DFT results

Within WC, L12 Pt3Ag (space group Pm-3m) (+1% biaxial strain in the (110) plane) is found to have a density of states within about 0.2 eV of the Fermi level of 0.887 states/eV per atom.
Within DFT-PBEsol, FeSe (space group P63/mmc) is found to have a density of states within about 0.2 eV of the Fermi level of 1.039 states/eV per atom, a mean Fermi velocity of 2.774 10⁵ m/s, a spin polarisation near the Fermi level of -37.11 % and a largest spin moment on one atom of 1.783 μB.
Within DFT-PBEsol, WReS4 (space group Cm) (-1.5% biaxial strain in the (100) plane) is found to have a density of states within about 0.2 eV of the Fermi level of 0.412 states/eV per atom.
C54-titanium disilicide (-2.4% uniaxial strain along [100]) was studied in DFT (LDA), where its density of states within about 0.2 eV of the Fermi level equals 0.362 states/eV per atom, its energy relative to the unstrained cell equals 8.898 meV/atom and its uniaxial stress, positive in tension equals -8.436 GPa.
Within rev-vdW-DF2, trigonal MoZrSTe3 (space group P3m1, No. 156) (remark: doubtful) is found to have a density of states within about 0.2 eV of the Fermi level of 0.340 states/eV per atom.
Within DFT-PBEsol, alpha-tin is found to have a density of states within about 0.2 eV of the Fermi level of 0.096 states/eV per atom.
tetragonal silver (Ag) (space group I4/mmm, No. 139) was studied in DFT-PBE, where its density of states within about 0.2 eV of the Fermi level equals 0.281 states/eV per atom and its mean Fermi velocity equals 13.93 10⁵ m/s.
Within DFT-PBE, rhombohedral TaVCSi (space group R3m, No. 160) is found to have a density of states within about 0.2 eV of the Fermi level of 0.906 states/eV per atom and a mean Fermi velocity of 3.462 10⁵ m/s.
Within DFT-PBE, orthorhombic Sn3SiGe2 (space group Imm2, No. 44) (remark: doubtful) is found to have a density of states within about 0.2 eV of the Fermi level of 0.104 states/eV per atom.
monoclinic WTa2CN2 (space group Pm, No. 6) (+3.6% uniaxial strain along [001], other dimensions held) was studied in optB88-vdW, where its density of states within about 0.2 eV of the Fermi level equals 0.155 states/eV per atom.
trigonal TaHf (space group P-3m1, No. 164) was studied in DFT (LDA), where its density of states within about 0.2 eV of the Fermi level equals 1.543 states/eV per atom and its mean Fermi velocity equals 3.001 10⁵ m/s.
Within DFT-PBEsol, B2 YMg is found to have a density of states within about 0.2 eV of the Fermi level of 1.240 states/eV per atom and a mean Fermi velocity of 2.918 10⁵ m/s.
tetragonal Zn4Mn3Fe (space group P4/mmm, No. 123) was studied in LAK, where its density of states within about 0.2 eV of the Fermi level equals 0.501 states/eV per atom, its spin polarisation near the Fermi level equals -40.83 % and its largest spin moment on one atom equals 3.617 μB.
Within DFT-r2SCAN, trigonal MoZrN2 (space group P-3m1, No. 164) is found to have a density of states within about 0.2 eV of the Fermi level of 0.306 states/eV per atom and a mean Fermi velocity of 3.659 10⁵ m/s.
Within PW91+SOC, tetragonal RuFe (space group P4/mmm, No. 123) (+1% uniaxial strain along [100]) (remark: doubtful) is found to have a density of states within about 0.2 eV of the Fermi level of 1.336 states/eV per atom and a mean Fermi velocity of 4.441 10⁵ m/s.
orthorhombic Fe3Mn (space group Pmm2, No. 25) was studied in DFT-r2SCAN, where its density of states within about 0.2 eV of the Fermi level equals 1.081 states/eV per atom and its mean Fermi velocity equals 3.112 10⁵ m/s.
Within DFT-PBEsol, orthorhombic Sn2InCuO6 (space group Pmm2, No. 25) (-2.4% uniaxial strain along [001]) is found to have a density of states within about 0.2 eV of the Fermi level of 0.236 states/eV per atom, a spin polarisation near the Fermi level of -67.06 %, a largest spin moment on one atom of 0.141 μB, an energy relative to the unstrained cell of 2.262 meV/atom and a uniaxial stress, positive in tension of -2.223 GPa.
Within DFT-PBEsol, orthorhombic WZrHf2Si4 (space group Pmm2, No. 25) is found to have a density of states within about 0.2 eV of the Fermi level of 0.500 states/eV per atom.
Within PW91, tetragonal VTiO4 (space group I-4m2, No. 119) (on the lattice of TiNbO4) is found to have a density of states within about 0.2 eV of the Fermi level of 0.601 states/eV per atom, a spin polarisation near the Fermi level of 99.89 % and a largest spin moment on one atom of 1.028 μB.
Within PW91, orthorhombic Ta2HfC3 (space group Immm, No. 71) (-1% biaxial strain in the (001) plane) is found to have a density of states within about 0.2 eV of the Fermi level of 0.281 states/eV per atom, an energy relative to the unstrained cell of 4.873 meV/atom and a mean in-plane stress, positive in tension of -6.746 GPa.
TiPtSe4 (space group P-3m1) (+1% biaxial strain in the (0001) plane) was studied in GFN1-xTB (tight binding) (remark: doubtful: it relaxed to a cell whose proportions differ from the given one's by over 8%), where its density of states within about 0.2 eV of the Fermi level equals 0.851 states/eV per atom, its energy relative to the unstrained cell equals 1.451 meV/atom and its mean in-plane stress, positive in tension equals 1.075 GPa.
hexagonal Pt9Re (space group P-6m2, No. 187) was studied in DFT-PBE, where its density of states within about 0.2 eV of the Fermi level equals 1.459 states/eV per atom.
Within optB88-vdW, GeSiCSn (space group P3m1) is found to have a density of states within about 0.2 eV of the Fermi level of 0.212 states/eV per atom.
Within DFT-PBEsol, β-brass (CuZn) (space group Pm-3m) (-3.6% biaxial strain in the (110) plane) is found to have a density of states within about 0.2 eV of the Fermi level of 0.237 states/eV per atom, a mean Fermi velocity of 13.24 10⁵ m/s, an energy relative to the unstrained cell of 29.47 meV/atom and a mean in-plane stress, positive in tension of -11.88 GPa.
Within DFT-PBE, ω-titanium is found to have a density of states within about 0.2 eV of the Fermi level of 0.919 states/eV per atom and a mean Fermi velocity of 2.458 10⁵ m/s.
Within LAK, tetragonal Al2RuWTi (space group I4mm, No. 107) (+2% uniaxial strain along [100]) is found to have a density of states within about 0.2 eV of the Fermi level of 0.655 states/eV per atom.
tetragonal V8CP (space group P4/mmm, No. 123) (at 6 GPa) was studied in DFT-PBE, where its density of states within about 0.2 eV of the Fermi level equals 1.245 states/eV per atom.
Within DFT (LDA), PdAgCuBi (space group P3m1) is found to have a density of states within about 0.2 eV of the Fermi level of 0.396 states/eV per atom.
Within revPBE, monoclinic W2NbTa (space group P2/m, No. 10) is found to have a density of states within about 0.2 eV of the Fermi level of 0.686 states/eV per atom.
Within DFT-PBEsol, Ti5Te2Se2 (space group C2/m) is found to have a density of states within about 0.2 eV of the Fermi level of 0.710 states/eV per atom.
orthorhombic Si4CGe3 (space group Amm2, No. 38) was studied in PBE+D3(BJ) (remark: doubtful), where its density of states within about 0.2 eV of the Fermi level equals 0.109 states/eV per atom.
rhombohedral TiHf3N4 (space group R-3m, No. 166) (+2.4% biaxial strain in the (10-10) plane) was studied in SCAN, where its density of states within about 0.2 eV of the Fermi level equals 0.333 states/eV per atom.